DFT results

ωB97M-V/SMD//B3LYP-D4 with 12 explicit outer waters plus a DLPNO-CCSD(T) correction found without them run on displacement of one H2O from aqueous [Ga(H2O)6]³⁺ by I⁻ to form [GaI(H2O)5]²⁺ (remark: the same calculation in ωB97M-V/SMD missed its lab check; the method's mean absolute error on like measurements is 2.3 log units) finished: log K for binding at 25 °C = -4.8
transition-state theory on optB88-vdW//r2SCAN+rVV10 run on bare Cu(111) slab, reaction [C5H7O2]* + Hf(NEtMe)4 → NEtMe* + [C5H7O2]Hf(NEtMe)3* (Hf(NEtMe)4 = tetrakis(ethylmethylamido)hafnium) at a full inhibitor layer of acetylacetone (enol) (bound by Hacac → C5H7O2* + ½ H2; 2.7 per nm²), less one molecule per cell,, 1.48 nm² surface unit cell, gas-phase pressure of 10 Pa (remark: not checked against measurements; from a constrained structure, not a true saddle; with estimated vibrations) finished: Arrhenius activation energy of the surface reaction starting from the adsorbed state at 250 °C = 0.06 eV, decadic logarithm of the rate coefficient in s⁻¹ for reaction out of the adsorbed state at 250 °C = 11.9, log10 of forward reaction events per site per second at 250 °C, disregarding the reverse reaction = 4.1
HISS run on N_O defect in a-In-Ga-Zn-O with a cation ratio of In:Ga:Zn = 4:2:3, on O site, pre-defect bond distances 1.94 Å to Zn and 2.12/2.24/2.28 Å to In (remark: a learned potential made the glass; not checked against measurements, and a related check on crystals missed; one site in one model) finished: reaction energy for filling the oxygen vacancy with ½N2 (charge state 0 → -1, Fermi level at the CBM, negative if favorable) = -0.21 eV, reaction energy for filling the oxygen vacancy with ½N2 (charge state +2 → -1, Fermi level at the CBM, negative if favorable) = -0.93 eV
r2SCAN+rVV10//rev-vdW-DF2 run on the reaction cyclo[CH(SiH2)CHCHCHCH]* → (Cp)* + SiH2* on Si-terminated TiSi(210) (axes b < c < a) (remark: not checked against measurements) finished: reaction energy for separately adsorbed reactants and products = -0.46 eV
r2SCAN run on amorphous InGaZnO4, Zn atom (bonded to 4 O; 2.19 Å from the defect) at an O vacancy (charge 0; the missing O was bonded to 1 In and 3 Zn; nearest metals In at 1.6 Å, Zn at 1.8 Å, Zn at 2.2 Å, Zn at 2.6 Å and In at 3.2 Å) (remark: such values missed their lab check; a learned potential made the glass) finished: nuclear quadrupole coupling constant C_Q of ⁶⁷Zn = 36.1 MHz, quadrupole asymmetry parameter η = 0.45
PBEsol run on zirconium at the coincidence-lattice interface between the (001) faces of Mo and TiN, one solute per 0.79 nm² of interface, lattice-matched at 8:9 surface cells with a 45° twist, mismatch strain of -0.7% and -0.7% taken up by TiN (remark: the same calculation in r2SCAN missed its lab check; an idealized interface, with no sites tried inside the TiN) finished: effect of solute on work of separation, per solute atom, Rice-Wang (positive = cohesion-enhancing, negative = embrittling), TiN-side fracture surface carrying the solute = 4.45 eV
r2SCAN on an unrelaxed geometry taken from a crystal run on gaseous Co(C10H20N3S2)3 (C10H20N3S2 has SMILES CCN(CC)C(=S)N=C([S-])N(CC)CC), from the crystal with space group P21/c, 4 formula units per primitive cell finished: energy of the S = 1 state relative to the S = 0 state = 115 kJ/mol, energy of the S = 2 state relative to the S = 0 state = 193 kJ/mol
B3LYP-D4/C-PCM run on the second transition state in the aqueous cleavage of the Zr-N bond of Zr(OH)3-NHZr(OH)3 (a cluster model of the oxidised surface of a nitride of Zr) by H2O2 (keeping its O-O bond), 3 further explicit waters, etchant at 1 mol/L, a path on which the metal first binds the new group; at this point: 2 H transfers finished: Zr-N bond distance (bond to the leaving group) = 2.364 Å, imaginary frequency magnitude = 228 cm⁻¹